DFT results

Within RPBE ΔSCF on r2SCAN+rVV10 geometries, a surface W atom (bonded to H and 10 W, and to B of the adsorbate; level with the adsorbate-free surface's top heavy atom; one of 2 alike) beside reacted B2H6 (split into BH3 (on W), BH2 (on W) and H (on W)) on clean W(110) surface (0.88 nm⁻² coverage) (remark: its lab check passed, but had no case like this; other products may be lower) is found to have a W 4f7/2 BE (vs. E<sub>F</sub>, one-point calibration to experiment) of 31.14 eV and a W 4f7/2 BE shift from the substrate signal of -0.25 eV.
A W atom (in C5O5W; bonded to 5 C, and to 3 Ru of the surface) of reacted W(CO)6 (split into C5O5W (on Ru) and CO (on Ru)) on Ru(0001) surface with a 1/4 ML p(2×2) oxygen adlayer in hcp hollow sites (0.99 nm⁻² coverage) was studied in PBEsol ΔSCF on r2SCAN+rVV10 geometries (remark: its lab check passed, but had no case like this; its calibration, in a metal, may not carry over; other products may be lower; less sure for a transition metal in a compound), where its W 4f7/2 BE (vs. E<sub>F</sub>, one-point calibration to experiment) equals 31.06 eV.
Within r2SCAN ΔSCF on r2SCAN+rVV10 geometries, a W atom (bonded to 6 C, and to Mg of the surface) of intact adsorbed W(CO)6 on bare MgO(100) (coverage 0.71 per nm²) (remark: its lab check passed, but had no case like this; its calibration, in a metal, may not carry over; less sure for a transition metal in a compound) is found to have a W 4f7/2 BE (vs. E<sub>vac</sub> of the adsorbate-free surface, one-point calibration to experiment) of 35.92 eV.
Within PBEsol ΔSCF on r2SCAN geometries, a W atom (bonded to 1 O at 2.38 Å, 10 W at 2.67 to 3.18 Å and 1 Hf at 3.23 Å; in the electrode's outer plane) in a stack of monoclinic HfO2(010) between W(110) electrodes (remark: atoms' shifts narrowly missed their lab check; one small model of the interface) is found to have a W 4f7/2 BE (vs. E<sub>F</sub>, calibrated to one measured line) of 30.91 eV, a W 4f BE shift vs. the electrode-interior average of -0.18 eV, an initial-state shift ΔE<sub>B</sub> of the W 4f level relative to its mean in the interior of the electrode of -0.06 eV and a final-state component of the W 4f CLS (vs. mean line in the electrode interior) of -0.12 eV.
Within RPBE ΔSCF on r2SCAN+rVV10 geometries, a W atom (bonded to 6 F, and to Si of the surface) of intact adsorbed WF6 on clean NiSi(010) (Pnma setting, b the shortest axis) (0.89 nm⁻² coverage) (remark: its lab check passed, but had no case like this; the thin slab distorts; the surface is metastable, as it has a lower form; partly dissociated, with a bond stretched by over 18%; its calibration, in a metal, may not carry over; at best metastable, as a reacted form is lower; less sure for a transition metal in a compound) is found to have a W 4f7/2 BE (vs. E<sub>F</sub>, one-point calibration to experiment) of 33.85 eV.
A W atom (bonded to 3 O at 2.05 to 2.38 Å and 8 W at 2.63 to 3.29 Å; in the electrode's outer plane) in a stack of metal-insulator-metal stack (amorphous Al<sub>2</sub>O<sub>3</sub>, W(110) electrodes, O excess of 6.2 atoms/nm²) was studied in r2SCAN ΔSCF (remark: atoms' shifts narrowly missed their lab check; one small model of the interface; the stack has a lower, rebuilt form), where its W 4f7/2 BE (vs. E<sub>F</sub>, calibrated to one measured line) equals 31.66 eV and its W 4f BE shift vs. the electrode-interior average equals 0.55 eV.
Within r2SCAN ΔSCF on r2SCAN+rVV10 geometries, a W atom (bonded to 6 F, and to Rh of the surface) of intact adsorbed WF6 on bare Rh(111) (coverage 1.01 per nm²) (remark: its lab check passed, but had no case like this; its calibration, in a metal, may not carry over; less sure for a transition metal in a compound) is found to have a W 4f7/2 BE (vs. E<sub>F</sub>, one-point calibration to experiment) of 34.34 eV.
A W atom (bonded to O and 4 F, and to O of the surface) of intact adsorbed WOF4 on (101) surface of α-cristobalite SiO<sub>2</sub> with a single-silanol density of 4.9 nm⁻² (0.61 nm⁻² coverage) was studied in r2SCAN ΔSCF on r2SCAN+rVV10 geometries (remark: its lab check passed, but had no case like this; its calibration, in a metal, may not carry over; less sure, as electrons probably drifted into a level that the hole pulls down; functionals disagree widely; less sure for a transition metal in a compound), where its W 4f7/2 BE (vs. E<sub>vac</sub> of the adsorbate-free surface, one-point calibration to experiment) equals 43.41 eV.
Within PBEsol ΔSCF on r2SCAN geometries, a W atom (bonded to 3 O at 2.17 to 2.25 Å and 8 W at 2.71 to 3.22 Å; in the electrode's outer plane) in a stack of metal-insulator-metal stack (amorphous SiO<sub>2</sub>, W(110) electrodes, O excess of 1.8 atoms/nm²) (remark: atoms' shifts narrowly missed their lab check; one small model of the interface; the stack has a lower, rebuilt form) is found to have a W 4f7/2 BE (vs. E<sub>F</sub>, calibrated to one measured line) of 31.74 eV, a W 4f BE shift vs. the electrode-interior average of 0.59 eV, an initial-state shift ΔE<sub>B</sub> of the W 4f level relative to its mean in the interior of the electrode of 0.74 eV and a final-state component of the W 4f CLS (vs. mean line in the electrode interior) of -0.15 eV.
A W atom (in F4W; bonded to 4 F, and to 2 Si of the surface) of reacted WF6 (split into F4W (on Si and Ti), F (on Si and Ti) and F (on Ti)) on bare TiSi<sub>2</sub> (001) substrate (C54 phase) (0.64 nm⁻² coverage) was studied in PBEsol ΔSCF on r2SCAN+rVV10 geometries (remark: its lab check passed, but had no case like this; the thin slab distorts; the surface is metastable, as it has a lower form; its calibration, in a metal, may not carry over; other products may be lower; less sure for a transition metal in a compound), where its W 4f7/2 BE (vs. E<sub>F</sub>, one-point calibration to experiment) equals 32.77 eV.
A W atom (bonded to 2 O at 2.13 to 2.17 Å, 1 Cl at 2.44 Å and 7 W at 2.62 to 3.27 Å; bonded to the added Cl; in the electrode's outer plane that the polarization points towards) at Cl on O's site (1.5 Å into the orthorhombic Hf0.5Zr0.5O2 from the electrode's outer plane that the polarization points towards) in a stack of W(001)/o-Hf<sub>0.5</sub>Zr<sub>0.5</sub>O<sub>2</sub>/W(001) heterostructure with excess O at an areal density of 6.0 nm⁻² was studied in PBEsol ΔSCF on r2SCAN geometries (remark: atoms' shifts narrowly missed their lab check; one small model of the interface; the stack has a lower, rebuilt form; includes a wider rearrangement of the stack), where its W 4f7/2 BE (vs. E<sub>F</sub>, calibrated to one measured line) equals 31.44 eV, its E<sub>B</sub>(W 4f) − mean E<sub>B</sub>(W 4f, defect-free electrode interior) equals 0.39 eV, its initial-state component of the W 4f binding-energy shift, referenced to the average peak position inside the electrode in the defect-free structure equals 0.55 eV and its screening contribution to the W 4f binding-energy shift, referenced to the average inside the electrode of the defect-free stack equals -0.16 eV.
A W atom (bonded to 4 N) of gaseous bis(tert-butylimido)bis(dimethylamido)tungsten (W(NtBu)2(NMe2)2) (free molecule) was studied in HSE06 ΔSCF on r2SCAN+rVV10 geometries (remark: its lab check passed, but lacked some of these elements; its calibration, in a metal, may not carry over; less sure for a transition metal in a compound), where its E<sub>B</sub>(W 4f7/2) (E<sub>vac</sub> = 0, calibrated to one experimental line) equals 38.59 eV.